First-principles data

## trigonal calcium magnesium nitride (CaMg$_{2}$N$_{2}$) (P$\bar{3}$m1)
r2SCAN results
calculated density: 2.96 g/cm3
energy above the convex hull of competing phases: -48 meV/atom
E$_{coh}$: 4.00 eV per atom

## orthorhombic Cu$_{3}$SeI$_{2}$ (Imm2)
r2SCAN results
calculated density: 5.84 g/cm3
energy above the convex hull of competing phases: 27 meV/atom
E$_{coh}$: 2.98 eV per atom
D(E$_{F}$): 0.56 per eV per atom

## trigonal titanium tin oxide Ti$_{2}$SnO$_{6}$ (P$\bar{3}$1m)
r2SCAN results
calculated density: 5.33 g/cm3
energy above the convex hull of competing phases: 45 meV/atom
E$_{coh}$: 6.09 eV per atom

## rhombohedral silver mercury fluoride AgHgF$_{3}$ (R3c)
r2SCAN results
calculated density: 8.34 g/cm3
energy above the convex hull of competing phases: 36 meV/atom
E$_{coh}$: 2.59 eV per atom

## monoclinic scandium zirconium tantalum carbide ScZrTa$_{2}$C$_{4}$ (P2/m)
r2SCAN results
calculated density: 9.58 g/cm3
energy above the convex hull of competing phases: -8 meV/atom
E$_{coh}$: 7.87 eV per atom
D(E$_{F}$): 0.19 per eV per atom

## triclinic As$_{2}$S$_{11}$ (P1)
r2SCAN+D4 results
calculated density: 2.46 g/cm3
energy above the convex hull of competing phases: 14 meV/atom

## AlGeTaO6 (P4_2nm)
r2SCAN+rVV10 results
calculated density: 7.02 g/cm3
energy above the convex hull of competing phases: 39 meV/atom
E$_{coh}$: 6.47 eV per atom

## hexagonal lithium boride LiB$_{2}$ (P6/mmm)
r2SCAN results
calculated density: 1.79 g/cm3
E$_{coh}$: 4.67 eV per atom
D(E$_{F}$): 0.23 per eV per atom

## BeGeO3 (P63cm)
r2SCAN results
calculated density: 4.97 g/cm3
energy above the convex hull of competing phases: 130 meV/atom
E$_{coh}$: 5.40 eV per atom

## monoclinic intermetallic La$_{2}$RhZn (P2$_{1}$/m)
r2SCAN results
calculated density: 7.16 g/cm3
energy above the convex hull of competing phases: 20 meV/atom
E$_{coh}$: 4.26 eV per atom
D(E$_{F}$): 0.69 per eV per atom

## tetragonal Hf$_{2}$Nb$_{4}$Ge$_{6}$Sb$_{5}$Te (P4mm)
r2SCAN results
calculated density: 8.87 g/cm3
E$_{coh}$: 4.70 eV per atom
D(E$_{F}$): 0.295 per eV per atom

## tetragonal magnesium monosulfide (MgS) (P4mm)
r2SCAN results
calculated density: 2.56 g/cm3
energy above the convex hull of competing phases: 56 meV/atom
E$_{coh}$: 3.95 eV per atom
expt.: MgS (Fm-3m): cohesive energy 739 kJ/mol (heats of formation); MgS (cubic, Fm-3m): density 2.68 g/cm³ (theoretical density)

## Hf9ZrInGa3C6Sb (P3m1)
r2SCAN results
calculated density: 10.73 g/cm3
energy above the convex hull of competing phases: 49 meV/atom

## monoclinic potassium bismuth oxide K$_{6}$Bi$_{2}$O (C2/m)
r2SCAN+rVV10 results
calculated density: 3.57 g/cm3
energy above the convex hull of competing phases: 33 meV/atom
E$_{coh}$: 2.24 eV per atom

## tetragonal CsDyRu$_{4}$Ge$_{2}$As$_{2}$ (P4/mmm)
r2SCAN results
calculated density: 7.77 g/cm3
energy above the convex hull of competing phases: -6 meV/atom
D(E$_{F}$): 0.24 per eV per atom

## GdFeO3-type barium zirconium trisulfide
r2SCAN+rVV10 results
calculated density: 4.33 g/cm3
energy above the convex hull of competing phases: -33 meV/atom
E$_{coh}$: 5.63 eV per atom

## NaSrP (P-62m)
r2SCAN results
calculated density: 3.09 g/cm3
energy above the convex hull of competing phases: -81 meV/atom
E$_{coh}$: 3.07 eV per atom

## rhombohedral Na$_{2}$LaSb$_{4}$O$_{12}$Br (R$\bar{3}$)
r2SCAN+rVV10 results
calculated density: 4.91 g/cm3
E$_{coh}$: 4.62 eV per atom

## tetragonal niobium tungsten silicide Nb$_{2}$WSi$_{2}$ (P4/mbm)
r2SCAN results
calculated density: 9.26 g/cm3
energy above the convex hull of competing phases: 26 meV/atom
E$_{coh}$: 6.56 eV per atom
D(E$_{F}$): 0.51 per eV per atom

## orthorhombic titanium gallium aluminum antimonide TiGa$_{23}$Al$_{8}$Sb$_{32}$ (Cmm2)
r2SCAN+rVV10 results
calculated density: 5.20 g/cm3
energy above the convex hull of competing phases: 29 meV/atom
E$_{coh}$: 3.23 eV per atom

## Ga2AlN3 (Imm2)
r2SCAN results
calculated density: 5.22 g/cm3
energy above the convex hull of competing phases: 13 meV/atom
E$_{coh}$: 4.91 eV per atom

## rhombohedral AlSi$_{2}$P (R3m)
r2SCAN+rVV10 results
calculated density: 2.32 g/cm3
energy above the convex hull of competing phases: 81 meV/atom
E$_{coh}$: 4.51 eV per atom

## tetragonal intermetallic Ti$_{2}$NbOs$_{2}$Au$_{2}$ (I4/mmm)
r2SCAN results
calculated density: 14.39 g/cm3
energy above the convex hull of competing phases: 124 meV/atom
E$_{coh}$: 5.92 eV per atom
D(E$_{F}$): 0.68 per eV per atom

## orthorhombic SnGe$_{2}$S$_{3}$ (Pmn2$_{1}$)
r2SCAN+rVV10 results
calculated density: 4.49 g/cm3
E$_{coh}$: 3.80 eV per atom